HSE06@PBE gives hexagonal zinc telluride(11-20) surface [P6<sub>3</sub>mc] (6.5 Å film) an E<sub>vac</sub> − E<sub>CBM</sub> of 3.22 eV. Measurements on ZnTe (F-43m) find an electron affinity of 3.5 eV (approximate value).
DFT (PBE) gives ordered Sn<sub>0.25</sub>Ge<sub>0.75</sub>(11-20) surface [R3m] (4.2 Å film, hydrogen-capped) an E<sub>vac</sub> − E<sub>CBM</sub> of 3.25 eV.
DFT (PBEsol) gives cubic rubidium selenide(111) surface (18.4 Å film) an E<sub>vac</sub> − E<sub>CBM</sub> of 1.31 eV.
DFT-LDA predicts that Sc<sub>2</sub>InN<sub>3</sub>(001) surface [Immm] (9.7 Å film) has an E<sub>vac</sub> − E<sub>CBM</sub> of 3.02 eV.